First-principles data

Calculations on Al$_{5}$Co$_{4}$W (No. 123) with DFT-LDA yield a magnetic moment of 0.00 μB/atom.
Calculations on C$_{6}$H$_{9}$N$_{3}$Se$_{2}$ (No. 4) with optB88-vdW yield a hole mass (harmonic mean over directions) of 1.920 m_e.